amorphous SiO2 with 2.1 OSiMe3 and 2.1 OH per nm², etch step (*O)3Si(OH) + HF(g) + HF(g) → (*O)2SiF(OH) + *OH + HF(g) (HF breaking the Si-O back bond, with a second HF as the proton's relay), at the Si that starts bonded to O at 1.60, O at 1.61, O at 1.62 and O at 1.65 Å, whose 1.60 Å bond breaks, 1.45 nm² cell by r²SCAN+rVV10 (remark: not checked against measurements; a better way to the gas may need less; one patch of a glass that a learned potential made; one site of one small amorphous model) => energy required to desorb the volatile reaction product 0.48 eV
pristine (010) facet of β-phase Ga2O3, etch step *OH + *OH → *O + H2O(g) (H2O forming from OH and a neighbouring OH; once the site has reacted with 2 HF), in-plane cell area of 1.37 nm² by RPBE//r²SCAN+rVV10 (remark: not checked against measurements; a better way to the gas may need less; the product is barely a minimum; the surface is metastable, as it has a lower form) => energy required to desorb the volatile reaction product 0.55 eV
Si(111), with one OH on each top Si atom, reaction O-H* + AlMe3 → O-AlMe2* + CH4 (first ligand exchange), simulation cell of area 1.15 nm² by HSE06-D3(BJ)//r²SCAN+rVV10 (remark: not checked against measurements; includes a rearrangement after desorption) => energy change on desorption of the product molecule (adsorbed → gas) -0.17 eV
unpassivated GaAs(110) surface, etch step *Ga + *AsH2 + HCl(g) → *Ga-Cl + AsH3(g) (HCl turning AsH2 into AsH3; once the site has reacted with 2 HCl), in-plane cell area of 1.35 nm² by HSE06-D3(BJ)//r²SCAN+rVV10 (remark: not checked against measurements; a better way to the gas may need less) => energy required to desorb the volatile reaction product 1.11 eV